According to PBEsol, HfTaCN in P3m1 has a density of states within about 0.2 eV of the Fermi level of 0.664 states/eV per atom and a mean Fermi velocity of 3.229 10⁵ m/s.

At the PBE+D2 level, Al2NiRu in #65 shows a density of states within about 0.2 eV of the Fermi level of 0.242 states/eV per atom.

At the PW91 level, AuCu3-type Ga3Lu shows a density of states within about 0.2 eV of the Fermi level of 0.378 states/eV per atom and a mean Fermi velocity of 8.049 10⁵ m/s.

At the PW91 level, Zn2FeW in #123 (cell parameters taken from CrFeZn2) shows a density of states within about 0.2 eV of the Fermi level of 0.769 states/eV per atom, a mean Fermi velocity of 3.569 10⁵ m/s, a spin polarisation near the Fermi level of -27.92 % and a largest spin moment on one atom of 2.007 μB.

According to PBE, Co3Ru3MoTa in #6 has a density of states within about 0.2 eV of the Fermi level of 0.922 states/eV per atom.

At the PBE level, Ni5CoFeMn in #25 (biaxial ε∥ = +1.2%, (001) plane) shows a density of states within about 0.2 eV of the Fermi level of 0.744 states/eV per atom, a spin polarisation near the Fermi level of -20.80 % and a largest spin moment on one atom of 3.045 μB.

At the PW91 level, NiCoSi4 in #166 (under uniaxial strain of +3% in the [0001] direction, other dimensions fixed) shows a density of states within about 0.2 eV of the Fermi level of 0.213 states/eV per atom, an energy relative to the unstrained cell of 8.891 meV/atom and a uniaxial stress, positive in tension of 6.796 GPa.

According to PBEsol, NbMoHfN3 in #44 (remark: doubtful: the average over energy may be far from the value at the Fermi level itself, and can even change the other way) has a density of states within about 0.2 eV of the Fermi level of 0.330 states/eV per atom.